Simulation summary

With r2SCAN+rVV10, we obtain for HfO2 (Pca2₁) doped with Ce at 12.5% of the cation sublattice (clamped to the polar phase's (111) plane at 0% biaxial strain, in its own lowest orientation, one quasi-random Hf28Ce4O64 cell) a Q_Bader(Ce), mean of 2.41 e, a Q_Bader(Hf), mean of 2.73 e and a Q_Bader(O), mean of -1.35 e.
With PBEsol ΔSCF on r2SCAN+rVV10 geometries, we obtain for a C atom (bonded to 3 H and C) of intact adsorbed Pt(MeCp)Me3 on bare Co(0001) (coverage 1.19 per nm²) (remark: its lab check passed, but had no case like this; at best metastable, as a reacted form is lower) a C 1s BE (vs. E_F, one-point calibration to experiment) of 285.04 eV.
With DD-PBE0 on HSE06 geometries, we obtain for the Cu–Ge complex (Cu_i–Ge_Si) in Si (charge 0, spin 1/2, about C2v symmetry, nucleus: Si with 4 Si at 2.35 to 2.36 Å, 4.8 Å from the atom with the most spin, mean of 2 alike) (remark: probably depends on the cell's size) an integrated spin magnetization in the atom's Voronoi volume of 0.023 electrons.
With RPBE, we obtain for Cu diffusing along the Ir(111)/TiN(111) CSL interface (Ti termination) (matched at 16:13 surface cells, rotated by 13.9°, TiN strained by 0.8% and 0.8%) (remark: the same calculation in r2SCAN missed its lab check; an idealized interface; metastable, as the host can rebuild around the defect) an energy change on segregation from the lowest-energy site in bulk Ir (negative if energetically favourable) of -0.24 eV.
With r²SCAN, we obtain for an O atom (bonded to 3 Ga; 2.84 Å from the defect) at an O vacancy (charge +2; the missing O was bonded to 1 In and 2 Ga; nearest metals Ga at 2.1 Å, In at 2.3 Å, Ga at 2.4 Å, Ga at 3.0 Å and In at 3.5 Å) in amorphous In-Ga mixed oxide with a molar In-to-Ga ratio of 1:1 (remark: not checked against measurements; a learned potential made the glass; without the cell's charged background, about 0.2 eV higher per unit of positive charge; with the core hole its sign may differ) an O 1s binding energy shift without final-state effects, relative to the O average in the defect-free film of 0.20 eV and an initial-state O 1s core-level shift (CLS) from the same atom's binding energy in the pristine structure of 0.04 eV.
With PBEsol ΔSCF on r2SCAN+rVV10 geometries, we obtain for an F atom (bonded to Ga of the surface) of reacted MoF6 (split into F4Mo (on Ga and O) and 2 × F (on Ga)) on bare β-Ga2O3(010) (coverage 0.73 per nm²) (remark: its lab check passed, but had no case like this; the surface is metastable, as it has a lower form; other products may be lower) a F 1s binding energy (referenced to the vacuum level of the adsorbate-free surface, calibrated to one measured line) of 689.53 eV.
Calculations on the gas-phase abstraction SiH(CH3)3 + CH3 → Si(CH3)3 + CH4 with ωB97X-D3(BJ) yield a reacting Si-H bond length in reactant 1 of 1.49 Å, a MBO of the reacting Si–H bond in reactant 1 of 0.94 and a Hirshfeld partial charge on the Si atom of the first reactant of 0.36 e.
Calculations on the recoil ejection of GeCl from the surface of Si0.5Ge0.5(100)-2×1 passivated with one chlorine atom per dimer atom (kick 50° from the outward normal at a random open azimuth to the group GeCl as a whole, which has 2 Ge-Ge and 1 Ge-Si bonds to the surface and whose Ge lies 2.05 Å below the highest atom, 1.22 nm² cell at 0 K) with r²SCAN (remark: Bader's method divides the host's own bonds unreliably) yield a Bader partial charge on the recoil germanium atom before it is kicked of 0.40 e, an average QTAIM charge of the Ge atoms directly bonded to it before the impulse of -0.20 e and an average QTAIM charge of the Si atoms directly bonded to it before the impulse of 0.89 e.